Computed values

| Formula | Case | Theory | Remark | Result |
|---|---|---|---|---|
| NiAl (CsCl prototype), Σ3 (112)[11̄0] symmetric tilt grain boundary, Ta on Ni site | one segregated atom for every 0.80 nm² of boundary | DFT (r2SCAN) | not checked against measurements | change in ideal work of separation per segregant atom, Rice-Wang thermodynamic model, segregant at its most favourable site on either fracture surface (negative if embrittling) -0.27 eV; change in work of separation per unit area (solute at its most stable site on either fracture surface) -0.05 J/m^2; segregation energy at the free surface for the solute in its preferred site on either fracture surface, zero at a substitutional site in bulk NiAl (negative = segregates) -1.22 eV |
| S substituting for Ni at the coincidence interface of Pnma NiSi(010) with two sheets of graphene | 1.13 nm² per solute atom, 4:21 coincidence of surface unit cells, 12.6° in-plane rotation, strain in graphene of 2.4% and 1% | r²SCAN+rVV10 | the same calculation in r2SCAN missed its lab check; an idealized interface, with no sites tried inside the graphene | Rice-Wang embrittlement energy per solute atom, signed negative for embrittlers and positive for cohesion enhancers, solute ending up on the NiSi fracture surface -0.62 eV; W_sep(segregated) − W_sep(clean) per unit area, solute on the NiSi fracture surface -0.09 J/m^2 |